- NaGeAs (P63mc): r2SCAN average volume per atom 23 Å³ per atom
- BiTaOF6 (Cmme): r2SCAN average volume per atom 15 Å³ per atom
- RbBr2F (P4/mmm): r2SCAN+rVV10 average volume per atom 29 Å³ per atom
- trigonal CaPbHgF6 (P3m1): r2SCAN average volume per atom 15 Å³ per atom